Calculated properties

We ran r2SCAN on tetragonal LaNiAs (#109) (remark: metallic, and in good metals electrons carry most of the heat) and found that its B/G is 2.29, its vl is 4.71 km/s, its transverse wave speed cT is 2.47 km/s, its Debye-averaged speed of sound is 2.76 km/s, its Debye temperature is 300 K and its amorphous limit of the lattice thermal conductivity is 0.72 W m⁻¹ K⁻¹.
When cubic BaPd4Bi12 (#204) is calculated with r²SCAN+rVV10, the average atomic basin volume of barium from Bader analysis is 28.6 Å³, the average atomic basin volume of palladium from Bader analysis is 21.3 Å³ and the average atomic basin volume of bismuth from Bader analysis is 31.2 Å³.
When monoclinic Cs2SnSeS2 (#12) is calculated with r²SCAN+rVV10, the hole effective mass along [010] is 0.82 m₀, the hole effective mass mh* at 16° from [001] is 4.8 m₀ and the mh at 16° to the (100) plane normal is 8.3 m₀.
We ran r2SCAN on TlVTeO6 (P312) and found that its effective mass of electrons is 1.20 m₀.
When Sc6RhCu5 (Cmmm) is calculated with r2SCAN, the interband part of Im ε(ω) at a photon energy of 3 eV is 8.2 and the interband part of Im ε(ω) at a photon energy of 5 eV is 9.4.
We ran r2SCAN on triclinic Au7Al2Sn2 (#2) and found that its Au 5d projected DOS at the Fermi level (states/eV per Au atom) is 0.088, its Al 3p projected DOS at the Fermi level (states/eV per Al atom) is 0.36, its Sn 5s projected DOS at the Fermi level (states/eV per Sn atom) is 0.099 and its Sn 5p projected DOS at the Fermi level (states/eV per Sn atom) is 0.48.
When PbHfGeO5 (C2/c) is calculated with r2SCAN, the Vzz(Pb) is -31.5 ×10²¹ V/m², the quadrupole asymmetry parameter for lead is 0.89, the Vzz(Hf) is -31.1 ×10²¹ V/m², the quadrupole asymmetry parameter for hafnium is 0.59, the magnitude of CQ(Hf) is 2535 MHz and the highest-frequency Hf NQR line is 523 MHz.
When Ruddlesden–Popper Li2SrTa2O7 (#63) is calculated with r2SCAN, the Vzz(Li) is 0.16 ×10²¹ V/m², the quadrupole asymmetry parameter for lithium is 0.60, the magnitude of CQ(Li) is 0.154 MHz, the highest-frequency Li NQR line is 0.082 MHz, the Vzz(Sr) is -2.50 ×10²¹ V/m² and the quadrupole asymmetry parameter for strontium is 0.59.
We ran r2SCAN on Sc2ZrAu4Zn2 (Amm2) and found that its interband part of Im ε(ω) at a photon energy of 3 eV is 11 and its interband part of Im ε(ω) at a photon energy of 5 eV is 8.6.
We ran r2SCAN on V6Ru5Ir (P2/m) and found that its n(V 3d) per atom summed over filled states is 3.8, its band center ε_3d − EF of occupied V states is -2.61 eV, its n(Ru 4d) per atom summed over filled states is 7.3, its band center ε_4d − EF of occupied Ru states is -3.25 eV, its n(Ir 5d) per atom summed over filled states is 7.9 and its band center ε_5d − EF of occupied Ir states is -4.00 eV.
When tetragonal Tl4UTe5 (#87) is calculated with r²SCAN+rVV10, the magnetic moment is 0.17 Bohr magnetons per atom.
We ran r²SCAN+rVV10 on monoclinic Ba2GeSe2S2 (#11) and found that its stiffness matrix element C11 is 50.5 GPa, its stiffness matrix element C12 is 12.5 GPa, its stiffness matrix element C13 is 28.0 GPa, its stiffness matrix element C22 is 64.3 GPa, its stiffness matrix element C23 is 18.8 GPa and its stiffness matrix element C33 is 68.0 GPa.
We ran r²SCAN+rVV10 on triclinic RbTiSe2S (#2) and found that its ΔEf is -1.34 eV/atom.
We ran r²SCAN+U on orthorhombic CrTaO5 (#62) and found that its dNN(Cr–O) is 1.66 Å and its dNN(Ta–O) is 1.90 Å.
We ran r²SCAN+rVV10 on tetragonal In3Bi (#123) and found that its ρλ product along the least favorable axis is 9.58 ×10⁻¹⁶ Ω m².
We ran r²SCAN+U on cubic Li2MgMn3O8 (#212) and found that its effective density of states at the valence band edge at 300 K is 9.7e+20 cm^-3, its separation of the two highest valence bands in the VBM spin channel is 0.00 eV and its energy separation between the spin-up and spin-down valence-band maxima is 0.34 eV.
We ran r²SCAN+U on triclinic Mg2MnSbO6 (#1) and found that its hole effective mass at 9° from [01−1] is 3.9 m₀ and its mh at 19° to the (100) plane normal is 22 m₀.
When Y2Mg3Ru2 (C2/m) is calculated with r2SCAN, the DOS at the Fermi level is 0.63 per eV per atom.
We ran r²SCAN+U on orthorhombic YMo2F11 (#72) and found that its average spin moment per Mo atom including induced moments is 2 Bohr magnetons.
When monoclinic Cs2Mo7O22 (#15) is calculated with r2SCAN, the B/G is 1.44, the vl is 3.19 km/s, the transverse wave speed cT is 1.92 km/s, the Debye-averaged speed of sound is 2.12 km/s, the Debye temperature is 252 K and the amorphous limit of the lattice thermal conductivity is 0.62 W m⁻¹ K⁻¹.
When tetragonal LiMgGaF6 (#102) is calculated with r2SCAN, the ΔEf is -3.30 eV/atom.
When monoclinic SrAu3In6 (#11) is calculated with r2SCAN, the n(Au 5d) per atom summed over filled states is 9.6, the band center ε_5d − EF of occupied Au states is -5.03 eV, the n(In 5s) per atom summed over filled states is 1.3, the band center ε_5s − EF of occupied In states is -5.27 eV, the n(In 5p) per atom summed over filled states is 2.1 and the band center ε_5p − EF of occupied In states is -3.14 eV.
We ran r²SCAN+rVV10 on monoclinic Sc6SnTe5 (#12) and found that its unscreened intraband plasma energy is 3.85 eV, its minimum Drude plasma frequency over polarization directions is 3.56 eV, its first (lowest) plasmon energy is 16.42 eV, its percentage of solar radiation absorbed by an opaque slab is 58 %, its light transmittance τv of a 10 nm layer is 44 % and its width of the energy range where the principal components of Re ε differ in sign is 0.00 eV.
When Ni21B6Sb2 (Fm-3m) is calculated with r2SCAN, the reflectance at 450 nm is 47 %, the reflectance at 550 nm is 51 %, the reflectance at 633 nm is 57 % and the reflectance at 650 nm is 58 %.